Computed values

compound & system & theory & remark & result \\
\hline
2H-WS2 (P63/mmc) with Br on 2.08% of the S sites (7.7×10²⁰ cm⁻³) & bulk layered crystal, periodic array of neutral dopants, at the undoped r2SCAN+rVV10 lattice, no spin-orbit coupling & TASK on r²SCAN+rVV10 geometries & not checked against measurements; its carriers are neither clearly free nor bound & total spin moment per impurity 0.67 Bohr magnetons; on-site magnetic moment of bromine 0.03 Bohr magnetons; spin moment on the atoms adjacent to Br 0.47 Bohr magnetons \\
GaN in the P63mc structure containing 6.1×10²⁰ silicon impurities per cubic centimeter on 1.39% of the nitrogen lattice positions & neutral dopants arranged periodically, fixed undoped r2SCAN cell, without spin-orbit interaction & TASK on r²SCAN geometries & not checked against measurements & total spin moment per impurity 1 Bohr magnetons; on-site magnetic moment of silicon 0.20 Bohr magnetons; spin moment on the atoms adjacent to Si 0.14 Bohr magnetons \\
2H-phase MoSe2 (P63/mmc) with 12.5% substitution of Ta for Mo (dopant density 2.0×10²¹ cm⁻³) & bulk layered crystal, periodic array of neutral dopants, at the undoped r2SCAN+rVV10 lattice, site symmetry -6m2 & r²SCAN+rVV10 & not checked against measurements; the moment in the relaxation may come from a coarse k-mesh & total spin moment per impurity 0.37 Bohr magnetons \\
chlorine-doped 2H-WS2 (P63/mmc) at a doping level of 3.7×10²⁰ atoms/cm³ (1% S-site substitution) & bulk layered material, ordered neutral dopants, lattice constants fixed at pristine r2SCAN+rVV10 values, SOC neglected & LAK on r²SCAN+rVV10 geometries & not checked against measurements; its carriers are neither clearly free nor bound & total spin moment per impurity 0.80 Bohr magnetons; on-site magnetic moment of chlorine 0.03 Bohr magnetons; spin moment on the atoms adjacent to Cl 0.54 Bohr magnetons \\
heavily doped InGaZnO4 (R3m) in which 3.1×10²¹ niobium atoms per cm³ replace 25% of the zinc atoms & crystal with separate Ga and Zn layers, neutral dopants in a periodic supercell, undoped r2SCAN lattice parameters, without SOC & HSE06 on r²SCAN geometries & not checked against measurements & total spin moment per impurity 2.07 Bohr magnetons; on-site magnetic moment of niobium 1.52 Bohr magnetons; spin moment on the atoms adjacent to Nb 0.06 Bohr magnetons \\
hexagonal SiC (4H, P6₃mc) with 1.0×10²¹ B atoms/cm³ occupying 2.08% of the C positions & ordered array of neutral impurities on quasi-cubic (k) sites, 4 nearest-neighbor Si, pure host's r2SCAN lattice, local symmetry 3m, spin-orbit coupling neglected & HSE06 on r²SCAN geometries & not checked against measurements; another form is close in energy, and other methods may prefer it; its carriers are neither clearly free nor bound & total spin moment per impurity 1 Bohr magnetons; on-site magnetic moment of boron 0.14 Bohr magnetons; spin moment on the atoms adjacent to B 0.09 Bohr magnetons \\
4H-SiC (P63mc) with B on 1.56% of the C sites (7.6×10²⁰ cm⁻³) & periodic array of neutral dopants, site beside 4 Si (quasi-cubic), at the undoped r2SCAN lattice, site symmetry 3m, no spin-orbit coupling & HSE06 on r²SCAN geometries & not checked against measurements; another form is close in energy, and other methods may prefer it; its carriers are neither clearly free nor bound & total spin moment per impurity 1 Bohr magnetons; on-site magnetic moment of boron 0.15 Bohr magnetons; spin moment on the atoms adjacent to B 0.10 Bohr magnetons \\
Sn-doped InP (F-43m, 6.25% of In sites substituted, 1.2×10²¹ cm⁻³) & regular array of uncharged dopant atoms, r2SCAN+rVV10-optimized cell of the undoped host, spin-orbit effects omitted & LAK on r²SCAN geometries & not checked against measurements; its carriers are neither clearly free nor bound & total spin moment per impurity 0.77 Bohr magnetons; on-site magnetic moment of tin 0.13 Bohr magnetons; spin moment on the atoms adjacent to Sn 0.25 Bohr magnetons \\